[HSE06 at r2SCAN's lattice] wurtzite ZnO (P63mc), N on O's site next to N on O's site, charge -1, Cs symmetry: mean distance from N to 4 Zn neighbours (for the defect's N with the shorter distance to its nearest Zn) = 1.947 Å, mean distance from N to 4 Zn neighbours (for the defect's N with the longer distance to its nearest Zn) = 1.941 Å